Calculated properties

According to r²SCAN, a sheet of GeGaSbTe4 has a N(E_F) of 0.400 states/eV per atom.
According to AM05, Al6N5P (space group P3m1) has a calculated energy gap of 0.00 eV.
According to r²SCAN, monoclinic Sn4Ni3Co3TeS3 (space group Cm, monoclinic) (-2.4% [010] uniaxial strain, lateral dimensions fixed) has an electronic DOS in a window of about ±0.4 eV centered on the Fermi energy of 0.579 states/eV per atom.
According to GGA-PBE, tetragonal ZnPdW6 (space group P4/mmm, tetragonal) ([110] axis strained uniaxially by -2.4%) has a calculated energy gap of 0.00 eV.
At the GGA-PBEsol level, trigonal Ni9Fe2Mn (space group P-3m1, trigonal) shows a V/N of 10.7 Å3/atom.
At the r²SCAN level, Sc2LuAlO6 (space group P-6m2) shows a ΔE_f of -3.55 eV/atom.
According to rev-vdW-DF2, tetragonal MgGeO2 (space group P4mm, tetragonal) has a calculated E_g (direct) of 1.613 eV.
According to EAM (force field), tetragonal Fe3Pd2 (space group I4/mmm, tetragonal) has an isotropic shear modulus μ (Hill approximation) of 47.82 GPa, a modulus of elasticity (Hill average) of 131.3 GPa, an elastic constant C11 of 210.4 GPa, an elastic constant C12 of 153.7 GPa, an elastic constant C13 of 164.9 GPa and an elastic constant C33 of 175.2 GPa.
According to GGA-PBE, Ti2SiN4 (space group Cc) (remark: doubtful: it relaxed to a cell whose proportions differ from the given one's by over 8%) has an average electron effective mass of 2.12 m_0.
At the rev-vdW-DF2 level, monoclinic BiSb3Se2Te4 (space group Cm, monoclinic) ([010] axis strained uniaxially by +2.25%) shows a V/N of 32.6 Å3/atom.
At the GGA-PBEsol level, cubic yttrium phosphide (space group Fm-3m, cubic) shows a bulk modulus K of 92 GPa.
At the r²SCAN level, YSc4N5 (space group I4/m) (+1% biaxial strain in the (110) plane) shows a V/N of 12.3 Å3/atom.